According to r2SCAN+SOC, Ir substituting for Cu in 2H-YCuO2 (P63/mmc) (25% Ir) (remark: doubtful: the moment doesn't fit the electron count, so bands are partly filled on this k-mesh) has a net spin moment of the cell of 1.167 μB, a largest spin moment on one atom of 0.991 μB and a largest orbital moment on one atom, in size of 0.799 μB. According to r²SCAN, the v_Mg[0] defect (next to 4 Gd and 4 Mg) in Mg3Gd (Fm-3m) (32 atoms per supercell) (remark: not the ground state; doubtful) has a net spin moment of the cell of 60.63 μB. At the LDA level, Ca substituting for Mo in 2H-MoSe2 (P63/mmc) (5.56% Ca) (remark: doubtful: the moment doesn't fit the electron count, so bands are partly filled on this k-mesh) shows a net spin moment of the cell of 1.443 μB and a largest spin moment on one atom of 0.161 μB. At the r2SCAN+D3(BJ) level, Sn substituting for Ga (next to 1 In and 3 Se) in InGaSe2 (P-6m2) (1 in 12) (remark: doubtful) shows a net spin moment of the cell of 0.333 μB and a largest spin moment on one atom of 0.054 μB. At the GGA-PBEsol level, the Si_Sb defect in Na2BiSbTe4 (P2/m) (site fraction 1/4) (remark: doubtful) shows a net spin moment of the cell of 0.485 μB and a largest spin moment on one atom of 0.092 μB. According to r²SCAN, the v_P[0] defect (site 1 of 2) in ordered GaP0.75Sb0.25 (I-42m) (32 atoms per supercell) (remark: doubtful) has a net spin moment of the cell of 0.333 μB and a largest spin moment on one atom of 0.044 μB. According to r²SCAN, the Li_Mn defect (next to 4 Co and 4 Mn) in Mn2CoAl (F-43m) (site fraction 1/16) has a net spin moment of the cell of 58 μB and a largest spin moment on one atom of 3.550 μB. According to r²SCAN, the Pt_Zn defect in B3 zinc(II) oxide (site fraction 1/16) (remark: doubtful) has a net spin moment of the cell of 2.031 μB. At the GGA-PBEsol level, a neutral F vacancy (site 1 of 2) in Fr2AsOF5 (I4mm) (36-atom cell) (remark: doubtful: the cell isn't fully relaxed) shows a net spin moment of the cell of 1 μB and a largest spin moment on one atom of 0.144 μB. According to DD-RSH-CAM, the Sb_Se defect (3-fold site) in PbCdSe2 (R3m) (site fraction 1/14) has a net spin moment of the cell of 1 μB and a largest spin moment on one atom of 0.355 μB. According to GGA-PBEsol, a neutral F vacancy (next to 1 Cr) in Ag2CrGaF8 (Cmmm) (24-atom cell) has a net spin moment of the cell of 6.982 μB and a largest spin moment on one atom of 2.997 μB. According to r²SCAN, Zr substituting for Nb in Mg3Nb6O11 (P-3m1) (1 in 12) has a net spin moment of the cell of 1 μB and a largest spin moment on one atom of 0.094 μB. At the HSE level, Cu substituting for Zn in Be3ZnSe4 (P-43m) (1 in 8) shows a net spin moment of the cell of 1 μB and a largest spin moment on one atom of 0.372 μB. According to optB88-vdW, the Mn_Ge defect in pyrochlore indium germanate (site fraction 1/8) has a net spin moment of the cell of 3 μB and a largest spin moment on one atom of 2.702 μB. According to LDA, Sc substituting for Ti in TiSn2S2Se4 (P-3m1) (1 in 4) (remark: doubtful) has a net spin moment of the cell of 0.008 μB and a largest spin moment on one atom of 0.001 μB. At the BEEF-vdW level, Mn substituting for Fe in Sr3Fe3Si2SbO14 (P321) (1 in 6) (remark: not the ground state) shows a net spin moment of the cell of 29 μB and a largest spin moment on one atom of 3.959 μB.